Calculated properties

C5 Ti1 W3 Zr1 (R3m, no. 160), pressurized to 3 GPa by optB88-vdW => N(E) within ~0.2 eV of EF 0.438 states/eV per atom
ordered Sn₀.₃Si₀.₇ (R3m, no. 160), +1.5% equibiaxial strain in (0001) by LDA => N(E) within ~0.2 eV of EF 0.035 states/eV per atom, elastic strain energy 5.302 meV/atom, average in-plane stress (tensile positive) 2.420 GPa
ordered In₀.₇₅Ga₀.₂₅Te₀.₇₅Se₀.₂₅ (Immm, no. 71) by LDA => N(E) within ~0.2 eV of EF 0.418 states/eV per atom
Mo2 N1 (R-3m, no. 166), -0.75% equibiaxial strain in (0001) by PW91 => N(E) within ~0.2 eV of EF 0.573 states/eV per atom, average electron speed at the Fermi level 3.992 10⁵ m/s
Ru7Pt3 (Amm2), +2.4% uniaxial strain along [001] by PBEsol => N(E) within ~0.2 eV of EF 1.037 states/eV per atom, elastic strain energy 9.975 meV/atom, σ (uniaxial, tension positive) 9.450 GPa
ordered ReS₁.₅Se₀.₅, sheet by PW91 => N(E) within ~0.2 eV of EF 0.252 states/eV per atom
Hg2 La1 (P6/mmm, no. 191) by RPBE => N(E) within ~0.2 eV of EF 0.844 states/eV per atom, average electron speed at the Fermi level 4.657 10⁵ m/s
Mo2 P1 S2 (R-3m, no. 166) by LDA => N(E) within ~0.2 eV of EF 0.647 states/eV per atom
MnFeCoAl (F-43m) by revPBE => N(E) within ~0.2 eV of EF 0.993 states/eV per atom, average electron speed at the Fermi level 0.963 10⁵ m/s, degree of spin polarisation around EF 96.79 %, maximum local spin moment 2.345 μ_B
Al5 Co1 W2 (P4/mmm, no. 123), +1% axial strain in the [100] direction by PBE => N(E) within ~0.2 eV of EF 0.411 states/eV per atom, degree of spin polarisation around EF -55.08 %, maximum local spin moment 1.307 μ_B
C1 Si1 V2 (R-3m, no. 166), +2.25% equibiaxial strain in (0001) by PBEsol (remark: doubtful: the average over energy may be far from the value at the Fermi level itself, and can even change the other way) => N(E) within ~0.2 eV of EF 1.017 states/eV per atom
Al1 As1 Ga1 N1 (Pmm2, no. 25) by PBEsol => N(E) within ~0.2 eV of EF 0.169 states/eV per atom, average electron speed at the Fermi level 4.896 10⁵ m/s
C3 Ge1 Si4 (Cm, no. 8), [100] axis strained by -4.5%, remaining dimensions unchanged by PBE => N(E) within ~0.2 eV of EF 0.125 states/eV per atom, elastic strain energy 28.45 meV/atom, σ (uniaxial, tension positive) -16.29 GPa
C5 Ta3 W2 (Immm, no. 71), +1% equibiaxial strain in (001) by PBE => N(E) within ~0.2 eV of EF 0.414 states/eV per atom, elastic strain energy 4.494 meV/atom, average in-plane stress (tensile positive) 6.367 GPa
Al2 C1 Hf4 N1 (P-3m1, no. 164) by PBEsol => N(E) within ~0.2 eV of EF 0.350 states/eV per atom
C1 Ca2 La1 P1 (P4mm, no. 99), -1.5% equibiaxial strain in (001) by rev-vdW-DF2 => N(E) within ~0.2 eV of EF 0.069 states/eV per atom
Ag4 Al5 Cu1 (P-6m2, no. 187) by PBE => N(E) within ~0.2 eV of EF 0.259 states/eV per atom
AuCu3-type YPd₃ by LDA => N(E) within ~0.2 eV of EF 0.513 states/eV per atom, average electron speed at the Fermi level 4.311 10⁵ m/s
CdGeO2I2 (Pmm2) by optB88-vdW => N(E) within ~0.2 eV of EF 0.240 states/eV per atom
Ge1 Ni1 Pt3 Si3 (Pm, no. 6), pressurized to 4 GPa by WC => N(E) within ~0.2 eV of EF 0.265 states/eV per atom
fcc Sb (Fm-3m, no. 225) by r2SCAN+D3(BJ) => N(E) within ~0.2 eV of EF 0.669 states/eV per atom, average electron speed at the Fermi level 14.52 10⁵ m/s
C5 Hf2 Ta3 (R-3m, no. 166), pressurized to 1.5 GPa by r2SCAN => N(E) within ~0.2 eV of EF 0.238 states/eV per atom
cubic perovskite BaRuO₃ (Pm-3m, no. 221) by PBEsol => N(E) within ~0.2 eV of EF 0.710 states/eV per atom, degree of spin polarisation around EF 3.43 %, maximum local spin moment 0.588 μ_B
Al1 Co1 Ir1 Ti1 (Pmmm, no. 47) by LDA (VWN) => N(E) within ~0.2 eV of EF 0.659 states/eV per atom, average electron speed at the Fermi level 2.889 10⁵ m/s, degree of spin polarisation around EF 10.04 %, maximum local spin moment 0.606 μ_B